First-principles data

* gas-phase reaction CH2CNCCH → CHCNC + CH2: CCSD(T)//PBE0-D3(BJ) (remark: not checked against measurements) heat of reaction, ΔH, at 298 K 387.1 kJ/mol
* gas-phase protolysis Sc(Me-amd)Cp2 + HI → Sc(Me-amd)CpI + CpH, Me-amd: N,N'-dimethylacetamidinate: ωB97M-V//ωB97X-D3(BJ) (remark: this method missed its lab check on transition metals' reaction enthalpies) reaction enthalpy ΔHr (298 K) -23.6 kJ/mol, reaction free energy ΔG at 100 °C and 1 bar -34.2 kJ/mol, reaction free energy ΔG at 200 °C and 1 bar -36.7 kJ/mol, reaction free energy ΔG at 300 °C and 1 bar -39.1 kJ/mol, reaction free energy ΔG at 400 °C and 1 bar -41.2 kJ/mol